lautite (CuAsS) (Pnma), (011) surface
functional: DFT-PBEsol
surface energy γ: 0.5 J/m^2

In3BiTe2(211) surface (I4/mmm)
functional: DFT (r2SCAN)
electron work function: 4.4 eV

AgLaF4 (P3)
functional: DFT (r2SCAN)
crystal density: 6.11 g/cm3
cohesive energy per atom: 5.10 eV per atom

Ni8Si2P (C2/m), (010) surface, no spin
functional: DFT (r2SCAN)
surface energy γ: 2.0 J/m^2

NbTa (Cmmm)
functional: DFT (r2SCAN)
average volume per atom: 18 Å³/atom

Ag7CuZn16Ga8S32 (I-42m)
functional: r2SCANh
average volume per atom: 20 Å³/atom

TiHf2N2(010) surface (C2/m)
functional: RPBE
H adsorption energy (RPBE): -0.805 eV

PtNi4Y (Cmmm)
functional: DFT (r2SCAN)
net magnetic moment μ: 0.3 Bohr magnetons per atom

Al40Sc24O95S (P1)
functional: hybrid DFT (HSE06)
calculated Eg: 4.8 eV

Ga2LiAsSe2(100) surface (I-4m2)
functional: r2SCAN+rVV10
surface energy γ: 0.7 J/m^2

orthorhombic TiLaO3
functional: DFT (r2SCAN)
formation energy per atom: -3.5 eV per atom

ScCo2Ga3 (Cmcm)
functional: r2SCAN+rVV10
average volume per atom: 14 Å³/atom

BeMgSe2 (I-42d)
functional: DFT (r2SCAN)
shear modulus G: 30 GPa
Young modulus: 78 GPa

WMn31N32 (I4/mmm)
functional: DFT (r2SCAN)
net magnetic moment μ: 0.1 Bohr magnetons per atom

ZnIn2SnP4 (I-42m), start: r²SCAN
functional: GW (G0W0@r2SCAN)
calculated Eg: 1.5 eV

MoNbC(120) surface (Fdd2)
functional: DFT (r2SCAN)
electron work function: 4.4 eV

Pt4CeCa3 (Pm)
functional: DFT (r2SCAN)
shear modulus G: 29 GPa
Young modulus: 78 GPa

SiBr3F (Pnma)
functional: DFT (r2SCAN)
average volume per atom: 33 Å³/atom

La2NaSe3 (P-3m1)
functional: r2SCAN+rVV10
elongation of the equilibrium crystal shape: 1
flatness of the equilibrium crystal shape: 1.33
dominant facet family's share of the equilibrium crystal shape (ECS) area: 75 %
⟨γ⟩_Wulff: 0.58 J/m^2
nanoparticle formation energy (size 5 nm): -1.941 eV per atom
degree of sphericity of the equilibrium crystal habit: 0.84

CdCsP (P63/mmc)
functional: r2SCAN+rVV10
crystal density: 4.79 g/cm3
energy above the lowest-energy combination of other phases: 28 meV atom⁻¹
cohesive energy per atom: 2.35 eV per atom

AlGaCu2SeS3 (P1)
functional: DFT (r2SCAN)
formation energy per atom: -0.8 eV per atom

Sc5Ge4 (Pnma)
functional: r2SCAN+rVV10
net magnetic moment μ: 0.0 Bohr magnetons per atom

Bi3Ba4(310) surface (I-43d)
functional: RPBE
remark: relaxed again to a volume 8% larger than its try's
N adsorption energy (RPBE): 0.61 eV

Cu5LaSi3 (Cmcm)
functional: DFT-PBEsol
net magnetic moment μ: 0.0 Bohr magnetons per atom

BeCdGe2As4 (I-42m)
functional: hybrid DFT (HSE06)
average volume per atom: 22 Å³/atom

Hf5Zr3N2 (Ibam), (310) surface
functional: DFT (r2SCAN)
surface energy γ: 1.8 J/m^2

ScIn(PO4)2 (C2/m), neutral O vacancy
functional: hybrid DFT (HSE06)
total magnetic moment change ΔM upon vacancy formation: 0.00 Bohr magnetons

Ca2MgCu2 (P4/mbm)
functional: r2SCAN+rVV10
bulk modulus K: 43 GPa

K2Sn2Se5 (C2/c), (110) surface
functional: r2SCAN+rVV10
surface energy γ: 0.3 J/m^2

CdMg3O4 (P-43m)
functional: r2SCAN+rVV10
single-particle level of the hole polaron measured from the VBM: 0.96 eV
STH binding energy: 0.36 eV

Zn2CdMgSe4 (I-42m), interstitial Ag atom
functional: the study of a defect (r2SCAN+rVV10, against HSE06's band edges)
ΔHf of the defect at EF = E_VBM + Eg/2 in its most favorable growth limit: 1.23 eV
midgap interstitial formation energy E_form relative to the elemental phase: 1.23 eV

Ga7Pd12Sr2 (P-6)
functional: DFT (r2SCAN)
crystal density: 9.03 g/cm3
energy above the lowest-energy combination of other phases: 35 meV atom⁻¹
cohesive energy per atom: 4.17 eV per atom
Fermi-level density of states: 0.33 per eV per atom